Calculations on BaGa4Al3 (space group P4/mmm) with DFT (r2SCAN) yield a cell parameter a of 4.715 Å, a cell length c of 7.764 Å, a theoretical density of 4.783 g/cc and a mean nearest-neighbour distance of 2.745 Å.

With DFT (r2SCAN), we obtain for chalcopyrite silver aluminum ditelluride a cell parameter a of 6.369 Å, a cell length c of 12.10 Å, a theoretical density of 5.278 g/cc, a mean nearest-neighbour distance of 2.675 Å, a min. Ag–1NN distance of 2.796 Å and a longest Ag–neighbour distance in the first coordination sphere of 2.796 Å. Experimentally, it has a = 6.309, c = 11.85 Å (chalcopyrite, 298 K).

Calculations on Cu₂GeS₂Te (space group No. 44) (+1% uniaxial strain along [010]) with DFT (r2SCAN) yield a cell parameter a of 3.937 Å, a lattice constant b of 11.58 Å, a cell length c of 5.516 Å, a theoretical density of 5.169 g/cc, a mean nearest-neighbour distance of 2.328 Å and a min. Te–1NN distance of 2.614 Å.

With DFT (r2SCAN), we obtain for zinc-blende GaN (space group F-43m) a cell parameter a of 4.507 Å, a theoretical density of 6.074 g/cc, a mean nearest-neighbour distance of 1.952 Å and a mean separation ⟨d⟩ between gallium and its 4 closest neighbors of 1.952 Å. Experiment gives it a = 4.503 Å (zincblende, 300 K) and a density of 6.095 g/cm³ (zincblende).

Calculations on vacancy-ordered double perovskite Rb2PtCl6 (space group Fm-3m) with hybrid DFT (HSE06) yield a cell parameter a of 10.14 Å, a theoretical density of 3.687 g/cc and a mean nearest-neighbour distance of 2.602 Å. Experiment gives Rb2PtCl6 (Fm-3m) a = 9.88 Å (K2PtCl6 type) and a density of 3.94 g/cm³ (290.65 K).

With DFT (r2SCAN), we obtain for Sc₃As₂S (space group No. 71) (at 10 GPa) a cell parameter a of 3.701 Å, a lattice constant b of 5.240 Å, a cell length c of 11.10 Å, a theoretical density of 4.886 g/cc, a mean nearest-neighbour distance of 2.610 Å and a min. Sc–1NN distance of 2.600 Å.

With DFT (r2SCAN), we obtain for CsRbBr2 (space group P-6m2) a cell parameter a of 4.875 Å, a cell length c of 8.718 Å, a theoretical density of 3.500 g/cc, a mean nearest-neighbour distance of 3.530 Å and a mean separation ⟨d⟩ between bromine and its 6 closest neighbors of 3.561 Å.

With DFT (r2SCAN), we obtain for NbTi₃N₄ (space group No. 139) a cell parameter a of 4.287 Å, a cell length c of 8.551 Å, a theoretical density of 6.182 g/cc and a mean nearest-neighbour distance of 2.121 Å.

Calculations on Ga₃AlP₂Sb₂ (space group No. 5) with DFT (r2SCAN) yield a cell parameter a of 12.89 Å, a lattice constant b of 5.805 Å, a cell length c of 5.803 Å, a theoretical density of 4.637 g/cc, a mean nearest-neighbour distance of 2.448 Å and a β (conventional cell) of 116.7 degrees.

With DFT (r2SCAN), we obtain for Cs₂SeI₄ (space group No. 139) (-2.4% biaxial strain in the (001) plane) a cell parameter a of 8.254 Å, a cell length c of 10.55 Å, a theoretical density of 3.939 g/cc, a mean nearest-neighbour distance of 3.145 Å, a min. Se–1NN distance of 2.829 Å and a longest Se–neighbour distance in the first coordination sphere of 2.829 Å.

Calculations on two-layer pseudowollastonite (monocalcium silicate) (-1.2% uniaxial strain along [001]) with DFT (r2SCAN) yield a cell parameter a of 11.84 Å, a lattice constant b of 6.884 Å, a cell length c of 10.39 Å, a theoretical density of 2.932 g/cc, a mean nearest-neighbour distance of 1.740 Å and a min. Ca–1NN distance of 2.271 Å. In experiments on unstrained CaSiO3 (pseudowollastonite, C2/c), the density is 2.91 g/cm³.

Calculations on zinc-blende CdSe (space group F-43m) (+1.5% biaxial strain in the (111) plane) with DFT (r2SCAN) yield a cell parameter a of 6.173 Å, a theoretical density of 5.408 g/cc, a mean nearest-neighbour distance of 2.664 Å, a min. Cd–1NN distance of 2.664 Å, a longest Cd–neighbour distance in the first coordination sphere of 2.676 Å and a strain component in the direction normal to (111) of -1.345 %. Measurements on unstrained CdSe (zinc blende, F-43m) find a density of 5.66 g/cm³. Measurements on unstrained CdSe (zincblende, F-43m) find a = 6.06 Å (300 K).

With DFT (r2SCAN), we obtain for Al₄P₂AsSb (space group No. 160) (at 8 GPa) a cell parameter a of 3.906 Å, a cell length c of 38.51 Å, a theoretical density of 3.589 g/cc, a mean nearest-neighbour distance of 2.359 Å, a min. Sb–1NN distance of 2.506 Å and a longest Sb–neighbour distance in the first coordination sphere of 2.571 Å.

Calculations on Zr8Si3Ge (space group P422) with DFT (r2SCAN) yield a cell parameter a of 6.645 Å, a cell length c of 5.317 Å, a theoretical density of 6.272 g/cc and a mean nearest-neighbour distance of 2.768 Å.

Calculations on ThSrBr₆ (space group No. 148) (+2% biaxial strain in the (0001) plane) with DFT (r2SCAN) yield a cell parameter a of 7.352 Å, a cell length c of 19.95 Å, a theoretical density of 4.262 g/cc, a mean nearest-neighbour distance of 2.879 Å, a min. Th–1NN distance of 2.851 Å and a longest Th–neighbour distance in the first coordination sphere of 2.851 Å.

Calculations on PtIrO₄ (space group No. 65) with DFT (r2SCAN) yield a cell parameter a of 6.404 Å, a lattice constant b of 6.379 Å, a cell length c of 3.164 Å, a theoretical density of 11.59 g/cc, a mean nearest-neighbour distance of 1.973 Å and a mean separation ⟨d⟩ between iridium and its 6 closest neighbors of 1.982 Å.